Calculated properties

crystal	symmetry	system	theory	remark	result
amorphous In-Ga oxide (In:Ga = 3:1)	-	O atom (bonded to 2 In and 1 Ga; 2.78 Å from the defect) at an O vacancy (charge +2; the missing O was bonded to 4 In; nearest metals In at 2.3 Å, In at 2.3 Å, In at 2.5 Å, In at 3.0 Å and In at 3.2 Å)	r2SCAN	not checked against measurements; a learned potential made the glass; includes a lasting rearrangement of the glass; without the cell's charged background, about 0.2 eV higher per unit of positive charge; with the core hole its sign may differ	initial-state oxygen 1s core-electron binding energy minus its mean value in the film without defects -0.12 eV; O 1s binding energy shift without final-state effects, relative to the same atom in the absence of the defect 0.12 eV
Hf0.5Zr0.5O2 in the polar orthorhombic Pca2_1 phase	-	zero external stress, single Hf16Zr16O64 SQS cell, concerted ferroelectric switching via tetragonal geometry	r2SCAN	the same calculation in r2SCAN+rVV10 missed its lab check; real films switch at far lower fields	ideal coercive field from the steepest point of the switching energy profile, forward 14.2 MV/cm; intrinsic E_c from the steepest slope of the path (backward) 14.3 MV/cm
gas-phase dissociation HfCl2(OMe) → HfCl(OMe) + Cl	-	-	ωB97M-V//ωB97X-D3(BJ)	not checked against measurements; the spin-orbit correction may lower a closed shell slightly too much	bond dissociation energy at 0 K 5.02 eV
low-density a-InGaZnO4 (ρ = 5.53 g/cm³)	-	H atom (neighbours Zn at 1.73 Å (which has 4 O), Zn at 1.76 Å (3 O); nearest O at 2.38 and 2.59 Å) at interstitial H (charge 0; as H on metal; nearest metals Zn at 1.7 Å, Zn at 1.8 Å, Ga at 2.6 Å, Ga at 3.3 Å and Zn at 3.3 Å)	HSE06 on r²SCAN geometries	a learned potential made the glass; this form is never the stable one in HSE06	l = 0 component of the spin population in the atom's PAW augmentation sphere 0.173 electrons
HfF4(100)	-	reaction Hf* + 4 F* + iPrOH(g) → Hf vacancy + HfF3(OiPr)(g) + HF(g) at a top Hf atom (originally bonded to 6 F), 1.52 nm² cell	ωB97M-V//r²SCAN+rVV10	r2SCAN+rVV10 missed its lab check on which materials etch	net reaction energy per atom removed 3.99 eV
amorphous phase of In-Ga-Zn-O with 4:1:1 cation stoichiometry	-	O atom (bonded to 2 In and 1 Ga; to 3 In and 1 Ga without the defect; 2.80 Å from the defect) at an O vacancy holding two H (charge 0; as two H on metals; the missing O was bonded to 2 In, 1 Ga and 1 Zn; nearest metals Ga at 2.0 Å, In at 2.4 Å, Zn at 2.4 Å, In at 2.5 Å and In at 3.2 Å)	r2SCAN	not checked against measurements; a learned potential made the glass; with the core hole its sign may differ	initial-state oxygen 1s core-electron binding energy minus its mean value in the film without defects -0.23 eV; O 1s binding energy shift without final-state effects, relative to the same atom in the absence of the defect -0.12 eV
gaseous IrCl3Br	-	name: bromotrichloroiridium	ωB97M-V//ωB97X-D3(BJ)	-	Ir 5d character of the excess-electron orbital in the relaxed anion 64 %; Cl 3p character of the excess-electron orbital in the relaxed anion 26 %; Br 4p character of the excess-electron orbital in the relaxed anion 9 %; RMS radius of the excess-electron orbital in the relaxed anion 1.8 angstrom
gas-phase dissociative electron attachment e⁻ + InMe3(CO) → InMe2(CO)⁻ + CH3	-	-	ωB97M-V//ωB97X-D3(BJ)	not checked against measurements	0 K thermochemical limit for the reaction 1.60 eV
Mo-for-Ta substitution in amorphous Cu50Ta50	-	averaged over sites	PBEsol on r²SCAN geometries	the same calculation in r2SCAN missed its lab check; a learned potential made the glass; some hops don't start from their lowest state; only 2 sites gave a value; sites were chosen for an easy hop of the host's atom	Q − Q_self for the vacancy hop, with Ta as the self-diffusing atom (barrier difference less binding) 0.61 eV
O2 molecule at an interstitial site in amorphous InGaZnO with an In:Ga:Zn ratio of 1:4:1	-	void-adjacent site where it sits as triplet O2 in charge state 0, one O not bonded to any metal, the other bonded to In at 2.62 Å	r2SCAN	a learned potential made the glass; not checked against measurements, and a related check on crystals missed; one site in one model; includes a lasting rearrangement of the glass	correlation energy U 0.36 eV
polar orthorhombic ZrO2 (space group 29) with a cation-site Ge fraction of 6.25%	-	(111)-oriented film at +2% epitaxial strain, biaxial, one Zr30Ge2O64 special quasirandom structure, uniform switching through the Pbcm phase, oxygen ions passing through the cation planes	LDA	the same calculation in r2SCAN+rVV10 missed its lab check; the polar phase is strongly distorted; real films switch at far lower fields	ideal coercive field from the steepest point of the switching energy profile, forward 21.3 MV/cm; intrinsic E_c from the steepest slope of the path (backward) 17.0 MV/cm
SiO2(101) (α-cristobalite, single SiOH: 4.9 nm⁻²)	-	N atom (in C3H9NSi; bonded to 2 C and Si; accepting an H bond from O) of the adsorbed product of the step O-SiMe2(NMe2)* + H → O-SiMe(NMe2)* + CH4 (earlier: SiMe2(NMe2)2 binds at O-H and loses NMe2 as HNMe2), 0.61 nm⁻² coverage	PBEsol ΔSCF on r²SCAN+rVV10 geometries	its lab check passed, but had no case like this; the product may have lower forms	N 1s core ionization energy (relative to the vacuum level of the surface with no adsorbate, calibrated using one experimental peak) 404.73 eV
β-Si3N4(0001) with 6.0 OH and 6.0 NH per nm²	-	reaction Ru(chd)(CO)3 → Ru(chd)(CO)2* + CO (Ru(chd)(CO)3 = tricarbonyl(1,3-cyclohexadiene)ruthenium), 1.50 nm² cell	r²SCAN+rVV10	the slab has a lower form	d_Ru-O (new bond, product state) 2.35 angstrom
the gas-phase reaction BiMe2Br → BiMe2 + Br	-	-	a collision-limit estimate on ωB97M-V//PBE0-D3(BJ)	not checked against measurements	upper bound on log10(k∞/s⁻¹) at 200 °C -13.4; upper bound on log10(k∞/s⁻¹) at 300 °C -8.3; upper bound on log10(k∞/s⁻¹) at 400 °C -4.6
single-layer PtSe2 stacked on polar single-layer Ga2Se3 with the α-In2Se3 structure	-	1×1 overlayer on a 1×1 polar layer strained to match it, going from the state polarized away from PtSe2 to the state polarized toward it	r²SCAN+rVV10	not checked against measurements	energy change per unit area 1.21 meV Å⁻²; change in the electrostatic potential step ΔV (vacuum above minus vacuum below) 2.568 V; ΔVBO (PtSe2 VBM − polar-layer VBM) -1.274 eV; change in the average electrostatic potential at the PtSe2 atoms relative to that at the polar-layer atoms 1.237 V
the gas-phase ligand exchange TaF5 + Al(N(CH3)2)3 → Ta(N(CH3)2)F4 + Al(N(CH3)2)2F	-	-	ωB97X-D3(BJ)	-	reaction entropy change ΔS at 298 K and a pressure of 1 bar 34.5 J/(mol K); ZPE contribution to the enthalpy of reaction 0.6 kJ mol⁻¹
rupture of the Si–N linkage upon OH⁻ attack on Si(NH2)2F–NH2 (a molecular model of silicon nitride) in aqueous media	-	1 M etchant, 3 more waters treated explicitly, associative channel	LC-ωPBE-D3(BJ)/SMD//B3LYP-D4	this method missed its lab check; in ωB97M-V/SMD it lies below a neighboring minimum, so is no barrier from that side	G_rel of the 3rd TS (H transfer, T = 25 °C, zero at separated reactants) -5.0 kJ mol⁻¹; free energy of the Si–N bond-breaking transition state TS4 relative to the isolated reactants at 25 °C -1.3 kJ mol⁻¹
amorphous HfO2 surface with an OH density of 6.7 nm⁻²	-	reaction O-H* + HfI4 → O-HfI3* + HI at a full inhibitor layer of trimethoxy(propyl)silane (bound by Si(nPr)(OMe)3 + H* → SiC5H13O2* + CH4O; 2.5 per nm²), 10 Pa gas pressure, 1.19 nm² cell	transition-state theory on r²SCAN+rVV10	not checked against measurements; one patch of a glass that a learned potential made; the separated products may be too high; with estimated vibrations	Arrhenius activation energy for product desorption into the gas phase at 250 °C 0.37 eV; base-10 logarithm of the Arrhenius A factor for release of the gaseous product from the surface, in s⁻¹, at 250 °C 15.5; log10 k in s⁻¹ for the product desorption step at 250 °C 11.9
the gas-phase dissociative electron attachment e⁻ + AlMe2(dmae) → AlMe(dmae)⁻ + CH3	-	dmae: 2-dimethylaminoethoxo	PBE0-D3(BJ)//ωB97X-D3(BJ)	not checked against measurements	0 K thermochemical limit for the reaction 3.29 eV
NiAl	Pm-3m, no. 221	freestanding 1.21-nm-thick (110)-oriented thin film, 6 ML, T = 300 K, I ∥ [001]	RPBE on rescaled r²SCAN geometries	not checked against measurements	ballistic conductance per unit width for a Fermi level shift of -0.2 eV 15.3 G₀/nm; ballistic conductance per unit width for a Fermi level shift of -0.1 eV 16.2 G₀/nm; ballistic conductance per unit width for a Fermi level shift of +0.1 eV 14.7 G₀/nm; ballistic conductance per unit width for a Fermi level shift of +0.2 eV 14.0 G₀/nm
anatase TiO2	-	point defect Ge_Ti	DD-RSH-CAM	-	minimum stable charge q_min 0.00 e
the gas-phase reaction Si(NMe2)3(acac) → Si(NMe2)2(acac) + NMe2	-	acac: acetylacetonato	a collision-limit estimate on PBE0-D3(BJ)	not checked against measurements	upper bound on log10(k∞/s⁻¹) at 200 °C -1.2; upper bound on log10(k∞/s⁻¹) at 300 °C 2.5; upper bound on log10(k∞/s⁻¹) at 400 °C 5.0
Ni2Si	Pnma, no. 62	point defect C_Si	LAK + defect scattering theory	not checked against measurements	direction-averaged residual resistivity per atomic percent in the dilute limit 15.4 μΩ cm per at.%
interstitial Cl in the subsurface of Si-terminated tetragonal WSi2(112)	-	1.2 Cl/nm², most stable site at a depth of 2.15–4.3 Å	rev-vdW-DF2	metastable, as a structure with a displaced host atom lies lower	lowest of the three vibrational frequencies of Cl (host atoms fixed) 270 cm⁻¹; middle of the three vibrational frequencies of Cl (host atoms fixed) 369 cm⁻¹; frozen-host frequency of the hardest of the three vibrational modes of the chlorine atom 480 cm⁻¹
amorphous phase of In-Ga-Zn-O with 3:1:1 cation stoichiometry	-	O atom (bonded to 2 In and 1 Ga; 2.79 Å from the defect) at an O vacancy holding one H (charge +1; as H on metal; the missing O was bonded to 3 In; nearest metals In at 2.0 Å, In at 2.1 Å, In at 2.2 Å, In at 3.2 Å and Ga at 3.6 Å)	r2SCAN	not checked against measurements; a learned potential made the glass; without the cell's charged background, about 0.2 eV higher per unit of positive charge; with the core hole its sign may differ	initial-state oxygen 1s core-electron binding energy minus its mean value in the film without defects 0.26 eV; O 1s binding energy shift without final-state effects, relative to the same atom in the absence of the defect 0.22 eV
OH* on Al/Ir-terminated IrAl(110)	-	-	optB88-vdW//rev-vdW-DF2	the same calculation in rev-vdW-DF2 missed its lab check	formation energy w.r.t. H2O(g) + H2(g) -0.66 eV
(10-10) surface of AlN with one NH2 group bonded to each outermost aluminum and one hydrogen atom to each outermost nitrogen	-	band of the N-H stretch of hydrogen-bonded NH2 bonded to Al (one mode per cell) at the reacting site after the step N-H* + HfCl4 → N-HfCl3* + HCl, 0.9 nm² surface cell	PBEsol	not checked against measurements; the product may have lower forms	infrared intensity I_⊥ (per cell, field perpendicular to the surface plane) 0.6 km/mol
amorphous In-Ga-Zn oxide (In:Ga:Zn = 1:1:4)	-	Zn atom (bonded to 3 O and 1 H; to 4 O without the defect; 1.71 Å from the defect) at an O vacancy holding two H (charge 0; as two H on metals; the missing O was bonded to 1 In and 3 Zn; nearest metals Zn at 1.9 Å, Zn at 2.1 Å, Zn at 2.3 Å, In at 2.6 Å and Zn at 3.1 Å)	r2SCAN	such values missed their lab check; a learned potential made the glass	nuclear quadrupole coupling constant C_Q of ⁶⁷Zn -11.2 MHz; asymmetry parameter of the nuclear quadrupole interaction 0.64
aqueous equilibrium [Ru(H2O)6]³⁺ + C6H5O7³⁻ ⇌ [Ru(C6H5O7)(H2O)3] + 3 H2O	-	ligand, in any protonation state: citrate	ωB97M-V/SMD//B3LYP-D4 with 12 explicit outer waters	this method missed its lab check; the method's mean absolute error on like measurements is 1.8 log units	log10 of the association constant at 25 °C 20.2; standard molar Gibbs energy of reaction at 25 °C -115.3 kJ mol⁻¹
bare Ru(0001) versus AlN(0001), with NH2 on three in four of the top Al atoms and NH3 on the rest	-	initial uptake of tricarbonyl(trimethylenemethane)ruthenium after the inhibitor 3-hexyne (100 Pa; a full layer wherever it stays), precursor at 10 Pa	transition-state theory on rev-vdW-DF2//r²SCAN+rVV10 (no better than guessing on published processes)	this method missed its lab check on sticking probabilities; first steps on ideal surfaces, not a film's selectivity; this approach missed its lab check on selectivity; uptake on AlN may be too low; uptake on Ru(0001) is rough	log10[uptake rate on Ru(0001) / uptake rate on AlN] at 150 °C -4.7; log10[uptake rate on Ru(0001) / uptake rate on AlN] at 250 °C -4.1; log10[uptake rate on Ru(0001) / uptake rate on AlN] at 350 °C -3.6
one Cu atom on free-standing graphene with a single C vacancy, at 4% biaxial tension	-	-	HSE06+rVV10 on r²SCAN+rVV10 geometries	the same calculation in r2SCAN+rVV10 missed its lab check	binding energy at the global-minimum site with respect to the free atom, positive if bound 4.68 eV; saddle-point energy for passing through, measured from the free-atom limit -4.14 eV; lowest-energy-site energy with respect to an adatom on the pristine monolayer -4.30 eV; energy at the top of the pass-through path measured from the adatom state on the pristine monolayer -3.75 eV
isolated neutral Cr–Co diatomic system	-	lowest-energy state found, zero impact parameter, as a function of c.m. collision energy	scalar-relativistic PBE0	not checked against measurements	minimum approach distance at an energy of 1000 eV 0.512 angstrom; minimum approach distance at an energy of 3000 eV 0.3545 angstrom